Calculated properties

- Ba2Cu5Zn12 (R-3m): r2SCAN electrons per atom (filled shells, Ba 5p) 6.0, band centre from the Fermi level (filled shells, Ba 5p) -13.49 eV, electrons per atom (filled shells, Cu 3d) 9.8, band centre from the Fermi level (filled shells, Cu 3d) -3.23 eV, electrons per atom (filled shells, Zn 3d) 10, band centre from the Fermi level (filled shells, Zn 3d) -7.53 eV
- Nb2MoSe6 (C2/m): r2SCAN+rVV10 electrons per atom (filled shells, Nb 4d) 4.0, electrons per atom (filled shells, Mo 4d) 5.3, band centre from the Fermi level (filled shells, Mo 4d) -2.66 eV, electrons per atom (filled shells, Se 4p) 4.3, band centre from the Fermi level (filled shells, Se 4p) -3.17 eV
- F8 In2 Si1 (C2/m, monoclinic): r2SCAN+rVV10 electrons per atom (filled shells, F 2p) 5.6, band centre from the valence band top (filled shells, F 2p) -4.35 eV
- Ir1 La4 Pd2 (C2/m, monoclinic): r2SCAN electrons per atom (filled shells, La 5d) 2.0, band centre from the Fermi level (filled shells, La 5d) -2.14 eV, electrons per atom (filled shells, La 4f) 0.2, band centre from the Fermi level (filled shells, La 4f) -2.30 eV, electrons per atom (filled shells, Ir 5d) 8.0, band centre from the Fermi level (filled shells, Ir 5d) -2.88 eV
- As2 K8 Po1 (Immm, orthorhombic): r2SCAN+rVV10 electrons per atom (filled shells, K 3p) 6.0, band centre from the valence band top (filled shells, K 3p) -14.92 eV, electrons per atom (filled shells, As 4s) 1.8, band centre from the valence band top (filled shells, As 4s) -8.41 eV, electrons per atom (filled shells, As 4p) 4.8, band centre from the valence band top (filled shells, As 4p) -0.31 eV
- Ga1 Pd5 Y6 (Cmmm, orthorhombic): r2SCAN electrons per atom (filled shells, Ga 4p) 2.4, band centre from the Fermi level (filled shells, Ga 4p) -2.05 eV
- Ba3 Ca1 O9 Pt2 (P-3m1, trigonal): r2SCAN electrons per atom (filled shells, Ba 5p) 5.9, band centre from the Fermi level (filled shells, Ba 5p) -11.20 eV, electrons per atom (filled shells, Pt 5d) 7.3, band centre from the Fermi level (filled shells, Pt 5d) -4.76 eV, electrons per atom (filled shells, O 2p) 5.1, band centre from the Fermi level (filled shells, O 2p) -2.73 eV
- Al4 Ga1 La2 Zn3 (P-4m2, tetragonal): r2SCAN electrons per atom (filled shells, Ga 4s) 1.0, band centre from the Fermi level (filled shells, Ga 4s) -7.13 eV, electrons per atom (filled shells, Ga 4p) 2.4, band centre from the Fermi level (filled shells, Ga 4p) -3.43 eV, electrons per atom (filled shells, Al 3p) 2.5, band centre from the Fermi level (filled shells, Al 3p) -2.98 eV
- Ca2 Ir1 Ni1 (R3m, rhombohedral): r2SCAN+rVV10 electrons per atom (filled shells, Ni 3d) 8.9, band centre from the Fermi level (filled shells, Ni 3d) -1.98 eV, electrons per atom (filled shells, Ir 5d) 8.5, band centre from the Fermi level (filled shells, Ir 5d) -2.44 eV
- C14H26CuO20S2 (P-1, triclinic): r2SCAN+rVV10 electrons per atom (filled shells, O 2p) 4.9, band centre from the valence band top (filled shells, O 2p) -4.40 eV, electrons per atom (filled shells, S 3p) 1.5, band centre from the valence band top (filled shells, S 3p) -7.28 eV
- La3 Ni3 Si2 (Pnma, orthorhombic): r2SCAN electrons per atom (filled shells, Si 3p) 3.0, band centre from the Fermi level (filled shells, Si 3p) -3.06 eV
- C2H3N5O2 (P212121, orthorhombic): r2SCAN+rVV10 electrons per atom (filled shells, N 2p) 2.9, band centre from the valence band top (filled shells, N 2p) -5.13 eV
- KBC9N3F5 (P21/c): r2SCAN electrons per atom (filled shells, N 2p) 3.6, band centre from the valence band top (filled shells, N 2p) -2.91 eV, electrons per atom (filled shells, F 2p) 5.3, band centre from the valence band top (filled shells, F 2p) -5.87 eV
- Rh2 Ta1 Y1 (P4/mmm, tetragonal): r2SCAN electrons per atom (filled shells, Y 4d) 2.1, band centre from the Fermi level (filled shells, Y 4d) -2.06 eV, electrons per atom (filled shells, Ta 5d) 3.8, band centre from the Fermi level (filled shells, Ta 5d) -3.51 eV, electrons per atom (filled shells, Rh 4d) 8.3, band centre from the Fermi level (filled shells, Rh 4d) -3.15 eV
- Mn1 N2 Si1 (Pna21, orthorhombic): r2SCAN electrons per atom (filled shells, Mn 3d) 5.3, band centre from the valence band top (filled shells, Mn 3d) -2.46 eV, electrons per atom (filled shells, Si 3p) 1.1, band centre from the valence band top (filled shells, Si 3p) -6.06 eV, electrons per atom (filled shells, N 2p) 4.6, band centre from the valence band top (filled shells, N 2p) -4.52 eV
- Cr3 Nb2 Si1 (P63/mmc, hexagonal): r2SCAN electrons per atom (filled shells, Nb 4d) 4.2, band centre from the Fermi level (filled shells, Nb 4d) -2.31 eV, electrons per atom (filled shells, Cr 3d) 5.2, band centre from the Fermi level (filled shells, Cr 3d) -2.07 eV, electrons per atom (filled shells, Si 3p) 2.9, band centre from the Fermi level (filled shells, Si 3p) -3.99 eV